DFT results

## Hf₂AsN₂ (R3̄m)
vdW-DF3-opt2 results
net magnetization: 0.00 Bohr magnetons per atom

## SnAgNaS₃ (Cc)
Meep, on r²SCAN with the gap of HSE06 results
polarization extinction ratio (PER) of the wire grid at 193 nm: 44.2 dB
WGP transmission T (λ = 193 nm): 27 %

## zinc blende boron phosphide (F4̄3m)
PBEsol, with the gap widened to HSE06's results
optical dielectric constant ε_∞ with the gap opened to match HSE06: 8.3
static dielectric constant with the band gap corrected to the HSE06 value: 8.4

## Li3Mg3Pd3Si2P (Imm2)
r2SCAN results
formation energy from the elements: -0.54 eV/atom